Relaxed structures from a DFT study of interstitial H at the P core of the 30° Shockley partial in GaP (F-43m)

They can include metastable forms and reference structures, such as a clean host or a free molecule. Learned potentials proposed many of the starting structures, and made any amorphous part.

The defect in the dipole's cell (Ga288HP288, charge -2, net moment 1 μB), relaxed in r2SCAN:
577
Lattice="20.6184 -18.908 0.9328 19.5518 18.908 -0.8187 0 0 15.4207" pbc="T T T"
P 12.013 9.042 -0.35
Ga 27.625 9.843 -0.268
P 16.531 5.893 -0.181
Ga 25.441 6.678 -0.194
P 18.74 9.034 -0.156
P 25.414 9.034 -0.195
Ga 14.257 9.82 -0.227
P 14.284 12.187 -0.199
Ga 23.285 3.533 -0.093
P 23.223 5.89 -0.144
Ga 18.761 6.673 -0.146
Ga 20.969 9.82 -0.148
P 20.976 12.179 -0.112
Ga 16.526 12.967 -0.124
Ga 23.201 12.972 -0.135
P 23.233 15.33 -0.062
Ga 14.581 0.377 0.044
Ga 21.187 0.385 0.041
P 16.586 15.328 -0.039
Ga 18.828 16.13 -0.01
P 12.415 -0.43 0.081
Ga 25.824 -2.746 0.227
Ga 12.463 -2.79 0.261
P 30.424 -3.449 0.387
Ga 10.318 -6.016 0.465
Ga 30.407 -5.836 0.477
P 10.314 -3.706 0.467
P 8.075 -6.728 0.583
Ga 5.899 -2.764 0.709
Ga 32.693 -2.703 0.827
P 5.978 -0.396 0.875
Ga 3.812 0.404 0.937
P 39.613 -0.409 1.072
Ga 37.421 0.395 1.125
P 32.867 -0.357 1.232
P 4.064 2.766 1.162
Ga 6.341 3.522 1.234
P 6.386 5.897 1.321
Ga 33.164 3.601 1.447
P 33.202 5.948 1.486
Ga 8.641 6.657 1.486
P 10.973 2.688 1.609
P 30.951 2.886 1.611
P 13.158 5.886 1.65
Ga 28.759 6.734 1.614
P 28.745 9.077 1.637
Ga 10.892 9.857 1.553
Ga 13.198 3.515 1.719
P 26.559 5.903 1.726
Ga 15.394 6.672 1.732
P 15.384 9.037 1.714
Ga 24.302 9.818 1.742
P 17.724 2.746 1.831
P 24.404 2.748 1.839
Ga 19.943 3.53 1.844
Ga 26.613 3.542 1.777
P 19.884 5.889 1.789
Ga 22.107 6.673 1.783
P 22.08 9.031 1.776
Ga 17.62 9.819 1.769
P 17.638 12.181 1.805
P 24.298 12.17 1.775
Ga 19.871 12.971 1.825
P 9.146 -0.596 1.875
P 28.886 -0.391 1.882
Ga 24.533 0.389 1.936
P 19.919 15.331 1.906
Ga 22.151 16.135 1.889
P 15.665 -0.403 2.006
P 22.323 -0.403 1.973
Ga 11.244 0.344 1.966
Ga 17.863 0.388 1.974
P 18.004 -16.143 2.125
Ga 20.229 -15.345 2.096
P 20.232 -3.544 2.106
Ga 15.77 -2.761 2.122
Ga 22.454 -2.76 2.107
P 20.294 -12.983 2.168
Ga 15.864 -12.182 2.225
Ga 22.527 -12.197 2.179
P 15.868 -9.828 2.249
P 22.549 -9.833 2.203
Ga 24.785 -9.052 2.246
Ga 18.088 -9.044 2.205
P 18.067 -6.687 2.188
P 24.777 -6.688 2.218
Ga 20.289 -5.903 2.171
P 13.571 -3.562 2.197
P 26.971 -3.536 2.196
Ga 29.203 -2.71 2.237
Ga 30.938 0.628 2.243
Ga 13.612 -5.916 2.255
Ga 27.013 -5.898 2.286
P 29.278 -9.865 2.383
Ga 11.423 -9.076 2.37
P 11.412 -6.737 2.395
P 31.532 -6.667 2.44
Ga 9.188 -2.853 2.368
Ga 6.963 -5.948 2.528
P 6.974 -3.609 2.591
Ga 33.784 -5.913 2.651
P 33.837 -3.55 2.737
Ga 36.103 -2.78 2.831
Ga 7.237 0.365 2.792
P 2.719 -0.403 2.857
Ga 0.53 0.4 2.914
P 36.33 -0.421 3.038
Ga 34.141 0.359 3.133
P 7.488 2.718 3.165
P 34.246 2.748 3.331
P 9.77 5.843 3.444
Ga 32.096 6.729 3.431
Ga 9.773 3.448 3.463
P 29.857 6.021 3.543
P 12.015 9.044 3.506
Ga 29.885 3.699 3.55
Ga 12.009 6.661 3.551
Ga 14.256 9.826 3.63
Ga 27.634 9.842 3.585
P 14.355 2.739 3.687
P 27.726 2.759 3.698
Ga 16.582 3.527 3.738
P 16.529 5.89 3.675
P 23.228 5.892 3.709
Ga 18.759 6.672 3.71
Ga 25.445 6.686 3.659
P 18.741 9.033 3.698
P 25.418 9.041 3.659
Ga 20.97 9.821 3.708
P 14.279 12.195 3.659
P 20.98 12.181 3.742
Ga 16.523 12.971 3.736
Ga 23.207 12.974 3.719
Ga 27.801 0.376 3.825
P 21.071 2.744 3.782
Ga 23.285 3.532 3.76
P 16.578 15.332 3.827
P 23.247 15.333 3.79
Ga 18.821 16.131 3.849
P 12.307 -0.42 3.948
P 18.995 -0.401 3.906
P 25.606 -0.404 3.901
Ga 14.506 0.382 3.907
Ga 21.201 0.386 3.888
P 21.329 -16.139 4.014
Ga 23.575 -15.346 4.026
Ga 19.104 -2.759 4.022
Ga 16.901 -15.351 4.07
P 16.962 -12.986 4.136
P 23.641 -12.981 4.106
Ga 19.184 -12.197 4.104
P 19.2 -9.835 4.129
Ga 21.427 -9.05 4.128
P 21.412 -6.689 4.107
Ga 16.947 -5.903 4.115
Ga 23.642 -5.907 4.131
P 16.894 -3.547 4.053
P 23.587 -3.549 4.057
Ga 12.436 -2.774 4.115
Ga 25.815 -2.755 4.09
Ga 25.888 -12.205 4.17
P 25.915 -9.833 4.186
Ga 14.756 -9.044 4.186
P 14.734 -6.693 4.174
P 28.17 -6.667 4.239
P 30.438 -3.446 4.237
P 12.543 -9.838 4.277
Ga 28.16 -9.048 4.287
Ga 10.284 -5.922 4.321
Ga 30.411 -5.835 4.33
P 10.247 -3.574 4.325
P 8.071 -6.721 4.438
Ga 5.924 -2.776 4.556
Ga 32.728 -2.735 4.67
P 6.072 -0.413 4.694
Ga 31.004 0.625 4.724
Ga 3.883 0.399 4.771
P 39.584 -0.407 4.941
Ga 37.384 0.395 5.008
P 4.077 2.764 5.01
P 33.052 -0.415 5.078
Ga 6.346 3.531 5.079
P 6.389 5.904 5.169
Ga 33.184 3.606 5.279
P 33.209 5.952 5.334
Ga 8.643 6.659 5.34
P 30.986 2.87 5.427
Ga 10.892 9.859 5.408
P 10.954 2.691 5.458
P 13.154 5.88 5.507
Ga 28.754 6.743 5.495
P 28.743 9.084 5.503
Ga 13.187 3.506 5.578
Ga 26.604 3.547 5.613
P 19.885 5.889 5.644
P 26.555 5.908 5.581
Ga 15.39 6.669 5.587
Ga 22.108 6.673 5.637
P 15.384 9.035 5.567
P 22.081 9.032 5.631
Ga 17.62 9.817 5.623
Ga 24.303 9.82 5.598
P 24.301 12.173 5.633
P 29.061 -0.341 5.728
P 17.724 2.746 5.685
P 24.398 2.748 5.694
Ga 19.944 3.529 5.699
P 17.641 12.179 5.658
Ga 19.873 12.97 5.678
Ga 22.158 16.137 5.738
P 15.662 -0.403 5.837
P 22.303 -0.406 5.837
Ga 11.109 0.341 5.834
Ga 17.862 0.387 5.814
Ga 24.503 0.389 5.813
P 19.926 15.331 5.756
P 17.996 -16.143 5.984
Ga 20.225 -15.346 5.952
P 20.293 -12.983 6.024
Ga 22.527 -12.195 6.034
P 18.066 -6.687 6.044
Ga 20.287 -5.904 6.027
P 13.562 -3.56 6.042
P 20.229 -3.546 5.962
P 26.993 -3.518 6.048
Ga 15.763 -2.761 5.969
Ga 22.449 -2.762 5.965
Ga 15.869 -12.179 6.078
P 15.87 -9.825 6.103
P 22.551 -9.831 6.058
Ga 18.089 -9.043 6.061
Ga 24.788 -9.047 6.101
P 24.784 -6.681 6.073
Ga 13.61 -5.913 6.104
Ga 27.023 -5.886 6.14
Ga 29.232 -2.678 6.086
P 29.279 -9.864 6.239
Ga 11.419 -9.065 6.212
P 11.404 -6.723 6.221
P 31.529 -6.666 6.297
Ga 9.17 -2.779 6.301
Ga 6.966 -5.942 6.387
Ga 33.781 -5.911 6.516
P 6.975 -3.602 6.457
P 33.825 -3.546 6.615
Ga 7.192 0.377 6.643
Ga 36.087 -2.768 6.696
P 2.75 -0.401 6.686
Ga 0.557 0.4 6.749
P 9.256 -0.549 6.85
P 36.263 -0.404 6.928
Ga 34.055 0.419 7.05
P 7.461 2.73 7.016
P 34.233 2.783 7.195
Ga 9.752 3.442 7.311
P 9.766 5.84 7.301
Ga 32.092 6.72 7.28
Ga 29.891 3.593 7.385
P 29.873 5.949 7.389
Ga 12.005 6.659 7.406
P 12.014 9.043 7.361
Ga 27.625 9.846 7.442
P 14.36 2.731 7.541
P 27.707 2.774 7.543
P 16.529 5.891 7.53
Ga 25.441 6.68 7.516
P 25.414 9.035 7.515
Ga 14.257 9.821 7.484
P 14.284 12.188 7.512
Ga 27.876 0.421 7.619
P 21.07 2.743 7.639
Ga 16.581 3.529 7.592
Ga 23.285 3.533 7.617
P 23.224 5.891 7.566
Ga 18.759 6.672 7.565
P 18.74 9.033 7.554
Ga 20.969 9.82 7.563
P 20.977 12.18 7.598
Ga 16.527 12.968 7.586
Ga 23.203 12.973 7.574
P 23.237 15.332 7.649
P 25.663 -0.393 7.728
Ga 21.184 0.384 7.748
P 16.589 15.329 7.672
Ga 18.831 16.13 7.699
P 12.378 -0.428 7.763
P 18.978 -0.402 7.762
Ga 14.555 0.371 7.763
P 21.336 -16.139 7.865
Ga 16.901 -15.346 7.93
Ga 23.58 -15.347 7.875
P 16.886 -3.547 7.905
P 23.595 -3.543 7.909
Ga 19.098 -2.759 7.876
Ga 25.824 -2.747 7.937
P 16.961 -12.982 7.993
P 23.643 -12.982 7.958
Ga 19.185 -12.196 7.96
Ga 25.89 -12.206 8.021
P 19.202 -9.833 7.984
P 25.915 -9.834 8.04
Ga 14.75 -9.048 8.039
Ga 21.43 -9.048 7.983
P 14.727 -6.694 8.027
P 21.415 -6.687 7.961
Ga 16.942 -5.904 7.969
Ga 23.646 -5.904 7.984
Ga 12.448 -2.78 7.976
P 12.534 -9.839 8.124
Ga 28.159 -9.05 8.142
P 28.167 -6.669 8.095
P 30.425 -3.449 8.097
Ga 10.308 -5.985 8.183
Ga 30.407 -5.836 8.188
P 10.285 -3.666 8.168
P 8.072 -6.724 8.294
Ga 5.907 -2.768 8.409
Ga 32.693 -2.703 8.537
P 6.003 -0.396 8.544
Ga 3.83 0.404 8.646
P 39.62 -0.409 8.78
Ga 37.426 0.395 8.834
P 32.866 -0.357 8.941
P 4.065 2.768 8.871
Ga 6.336 3.539 8.931
P 6.384 5.908 9.028
Ga 33.164 3.601 9.155
P 33.201 5.948 9.191
Ga 8.641 6.657 9.195
P 10.957 2.689 9.307
P 30.951 2.886 9.321
Ga 28.758 6.734 9.324
P 28.744 9.076 9.346
Ga 10.893 9.857 9.263
Ga 13.193 3.507 9.428
P 13.154 5.879 9.36
P 26.559 5.903 9.436
Ga 15.391 6.668 9.443
P 15.383 9.035 9.424
P 17.723 2.745 9.54
P 24.404 2.748 9.548
Ga 26.612 3.542 9.487
P 19.883 5.888 9.5
Ga 22.106 6.672 9.494
P 22.079 9.029 9.486
Ga 17.619 9.818 9.479
Ga 24.3 9.814 9.452
P 17.637 12.181 9.515
P 24.293 12.166 9.487
Ga 19.871 12.971 9.535
P 28.885 -0.391 9.592
Ga 11.232 0.352 9.647
Ga 24.533 0.389 9.645
Ga 19.943 3.529 9.554
P 19.921 15.331 9.617
Ga 22.153 16.135 9.599
P 15.669 -0.405 9.711
P 22.323 -0.403 9.68
Ga 17.866 0.387 9.681
P 18.006 -16.144 9.835
Ga 20.231 -15.346 9.805
P 20.232 -3.545 9.813
Ga 15.768 -2.762 9.83
Ga 22.454 -2.76 9.816
P 20.295 -12.984 9.878
Ga 15.864 -12.183 9.934
Ga 22.528 -12.198 9.888
P 22.549 -9.834 9.913
Ga 18.088 -9.044 9.914
P 18.067 -6.687 9.895
P 24.777 -6.688 9.929
Ga 20.288 -5.903 9.88
P 13.567 -3.563 9.903
P 26.971 -3.536 9.906
Ga 29.203 -2.71 9.948
P 15.868 -9.828 9.956
Ga 24.785 -9.052 9.957
Ga 13.612 -5.917 9.963
Ga 27.013 -5.898 9.997
Ga 30.938 0.628 9.952
P 29.278 -9.865 10.095
Ga 11.424 -9.078 10.074
P 11.412 -6.74 10.098
Ga 9.188 -2.93 10.114
P 31.532 -6.667 10.15
Ga 6.958 -5.96 10.241
P 6.961 -3.62 10.304
P 9.212 -0.602 10.344
Ga 33.784 -5.913 10.362
P 33.837 -3.55 10.447
Ga 36.103 -2.78 10.541
Ga 7.107 0.397 10.482
P 2.729 -0.403 10.565
Ga 0.535 0.4 10.622
P 36.331 -0.421 10.745
Ga 34.141 0.359 10.841
P 7.465 2.729 10.869
P 34.246 2.75 11.04
Ga 32.097 6.724 11.138
Ga 9.766 3.435 11.173
P 9.766 5.833 11.156
P 12.012 9.04 11.217
Ga 29.885 3.698 11.26
P 29.857 6.02 11.253
Ga 12.006 6.656 11.262
Ga 14.255 9.824 11.34
Ga 27.633 9.835 11.296
P 14.357 2.733 11.396
P 27.725 2.758 11.408
Ga 16.582 3.527 11.448
P 16.528 5.889 11.385
P 23.228 5.89 11.42
Ga 18.758 6.671 11.42
Ga 25.445 6.683 11.37
P 18.74 9.032 11.409
P 25.416 9.037 11.37
Ga 20.969 9.819 11.418
P 14.278 12.193 11.369
Ga 16.522 12.97 11.446
Ga 23.205 12.971 11.431
Ga 27.8 0.375 11.535
P 21.072 2.744 11.492
Ga 23.285 3.531 11.47
P 20.978 12.18 11.453
P 16.577 15.331 11.536
P 23.245 15.331 11.503
P 19 -0.402 11.613
P 25.605 -0.404 11.611
Ga 14.533 0.376 11.621
Ga 21.204 0.386 11.597
Ga 18.819 16.131 11.559
P 21.33 -16.139 11.725
Ga 23.575 -15.346 11.737
Ga 19.107 -2.759 11.73
P 12.342 -0.42 11.657
Ga 16.901 -15.35 11.78
P 16.961 -12.986 11.846
P 23.641 -12.981 11.817
Ga 19.184 -12.197 11.813
P 19.199 -9.835 11.839
Ga 21.427 -9.05 11.837
P 21.411 -6.689 11.817
Ga 16.949 -5.905 11.824
Ga 23.641 -5.908 11.841
P 16.896 -3.549 11.759
P 23.586 -3.549 11.767
Ga 12.45 -2.777 11.831
Ga 25.815 -2.755 11.8
H 9.432 -0.585 11.755
Ga 25.887 -12.204 11.882
P 25.914 -9.833 11.898
Ga 14.757 -9.047 11.894
P 14.737 -6.696 11.881
P 28.17 -6.668 11.95
P 30.438 -3.445 11.948
P 12.545 -9.844 11.981
Ga 28.16 -9.049 11.998
Ga 10.299 -5.969 12.044
Ga 30.411 -5.835 12.041
P 8.071 -6.728 12.15
P 10.274 -3.632 12.056
Ga 5.921 -2.779 12.273
Ga 32.728 -2.735 12.38
P 6.047 -0.409 12.424
Ga 31.004 0.625 12.433
Ga 3.859 0.399 12.501
P 39.582 -0.407 12.648
Ga 37.382 0.395 12.715
P 4.07 2.764 12.726
P 33.052 -0.414 12.787
Ga 6.34 3.531 12.796
P 6.387 5.902 12.883
Ga 33.183 3.606 12.989
P 33.208 5.952 13.045
P 30.986 2.869 13.138
Ga 8.643 6.654 13.052
Ga 10.892 9.857 13.118
P 10.954 2.679 13.176
P 13.153 5.876 13.217
Ga 28.754 6.739 13.206
P 28.744 9.078 13.214
Ga 13.191 3.503 13.287
Ga 26.604 3.545 13.324
P 26.555 5.905 13.292
Ga 15.39 6.667 13.297
Ga 22.108 6.672 13.347
P 15.383 9.033 13.277
P 22.08 9.03 13.341
Ga 17.619 9.815 13.333
Ga 24.302 9.815 13.308
P 24.297 12.168 13.344
P 29.061 -0.341 13.438
P 17.727 2.745 13.395
P 24.397 2.747 13.404
Ga 19.946 3.529 13.409
P 19.885 5.889 13.354
P 17.638 12.177 13.368
Ga 19.871 12.969 13.389
P 15.685 -0.407 13.548
P 22.303 -0.406 13.548
Ga 17.879 0.388 13.524
Ga 24.503 0.388 13.524
P 19.922 15.329 13.467
Ga 22.152 16.134 13.451
Ga 11.19 0.341 13.59
P 17.995 -16.143 13.694
Ga 20.224 -15.346 13.663
P 20.292 -12.983 13.734
Ga 22.526 -12.195 13.745
Ga 20.287 -5.904 13.738
P 20.229 -3.546 13.672
Ga 15.775 -2.764 13.68
Ga 22.449 -2.762 13.675
Ga 15.869 -12.18 13.788
P 15.87 -9.826 13.814
P 22.55 -9.83 13.769
Ga 18.089 -9.044 13.771
Ga 24.788 -9.048 13.814
P 18.066 -6.687 13.754
P 24.784 -6.682 13.784
Ga 13.618 -5.921 13.814
P 13.576 -3.567 13.752
P 26.993 -3.518 13.759
Ga 29.231 -2.678 13.796
P 29.278 -9.868 13.95
Ga 11.428 -9.091 13.923
P 11.422 -6.757 13.936
Ga 27.023 -5.886 13.85
P 31.529 -6.667 14.007
Ga 9.184 -2.868 14.031
Ga 6.962 -5.953 14.099
Ga 33.78 -5.911 14.226
P 6.967 -3.612 14.175
P 33.824 -3.547 14.325
Ga 36.086 -2.768 14.406
P 2.728 -0.404 14.404
Ga 7.143 0.377 14.397
P 9.234 -0.59 14.472
Ga 0.541 0.401 14.46
P 36.262 -0.404 14.637
P 7.467 2.725 14.731
Ga 34.054 0.419 14.76
P 34.232 2.784 14.906
Ga 9.765 3.437 15.037
P 9.767 5.835 15.014
Ga 32.093 6.715 14.995
Ga 29.891 3.592 15.096
P 29.873 5.948 15.1
Ga 12.006 6.658 15.117
Ga 27.875 0.42 15.33
P 14.365 2.734 15.251
P 21.071 2.743 15.35
P 27.706 2.773 15.254
Ga 16.586 3.531 15.301
P 25.663 -0.393 15.439
P 18.982 -0.401 15.477
P 21.332 -16.139 15.576
Ga 16.9 -15.345 15.641
Ga 23.577 -15.346 15.591
P 16.89 -3.547 15.619
P 23.594 -3.543 15.62
Ga 19.101 -2.759 15.588
P 16.96 -12.982 15.703
P 23.641 -12.981 15.67
Ga 19.184 -12.195 15.67
Ga 25.889 -12.21 15.737
P 19.201 -9.833 15.695
Ga 21.429 -9.048 15.693
P 14.73 -6.696 15.741
P 21.415 -6.687 15.672
Ga 16.944 -5.905 15.682
Ga 23.645 -5.903 15.695
P 12.537 -9.845 15.843
P 25.914 -9.837 15.752
Ga 14.751 -9.05 15.752
P 28.167 -6.669 15.805
Ga 28.159 -9.05 15.852
